Formula  Method  Remark  Result
crystalline V3AlN4 on a-HfO2  r2SCAN with HSE06 band edges  a learned potential made the glass; doubtful  Φ_Bp 3.967 eV
a-Nb0.9Nd0.1O2.4/4H-SiC  r2SCAN with hybrid band edges  a learned potential made the glass; 4f levels left out  valence band offset (barrier for holes from 4H-SiC into Nb0.9Nd0.1O2.4) 2.412 eV
crystalline TaAlN2 on a-Al2O3, with 7 interfacial O atoms per nm²  r2SCAN with HSE06 band edges  a learned potential made the glass; doubtful  Φ_Bp 3.985 eV
largely disordered Be3Sc on amorphous Al2O3 with 2 O/nm² between them  r2SCAN with HSE06 band edges  a learned potential made the glass; doubtful  Φ_Bp 4.957 eV
Al3Be on amorphous HfO2  r2SCAN with HSE06 band edges  a learned potential made the glass; doubtful  Φ_Bp 4.477 eV
a-Nb0.6Dy0.4O2.1/4H-SiC  r2SCAN with hybrid band edges  a learned potential made the glass; 4f levels left out  valence band offset (barrier for holes from 4H-SiC into Nb0.6Dy0.4O2.1) 2.362 eV
crystalline AlNb on a-Al2O3, with 7 interfacial O atoms per nm²  r2SCAN with HSE06 band edges  a learned potential made the glass; doubtful  Φ_Bp 4.257 eV
a-Nd0.6Sc0.4O1.5/4H-SiC  r2SCAN with hybrid band edges  a learned potential made the glass; 4f levels left out  valence band offset (barrier for holes from 4H-SiC into Nd0.6Sc0.4O1.5) 2.093 eV
largely disordered La3Hf on a-ZrO2, with 2 interfacial O atoms per nm²  r2SCAN with HSE06 band edges  a learned potential made the glass; doubtful  Φ_Bp 4.364 eV
a-Lu0.8Sc0.2O1.5/GaN  r2SCAN with hybrid band edges  a learned potential made the glass  valence band offset (barrier for holes from GaN into Lu0.8Sc0.2O1.5) 1.394 eV
crystalline VN on amorphous HfO2  r2SCAN with HSE06 band edges  a learned potential made the glass; doubtful  Φ_Bp 3.979 eV
monolayer BiOI on NiTe2  r2SCAN+rVV10 with HSE06 band edges  this method failed a lab check: a barrier's change between two contacts, against spectra  Φ_Bp 2.187 eV
FePd on a-SiO2  r2SCAN with HSE06 band edges  a learned potential made the glass; doubtful  Φ_Bp 4.758 eV
Au3Al on a-Al2O3  r2SCAN with HSE06 band edges  a learned potential made the glass; doubtful  Φ_Bp 4.022 eV
largely disordered V3Lu on amorphous Al2O3 with 7 O/nm² between them  r2SCAN with HSE06 band edges  a learned potential made the glass; doubtful  Φ_Bp 5.246 eV
a-Ta0.9Zr0.1O2.45/4H-SiC  r2SCAN with hybrid band edges  a learned potential made the glass  valence band offset (barrier for holes from 4H-SiC into Ta0.9Zr0.1O2.45) 2.297 eV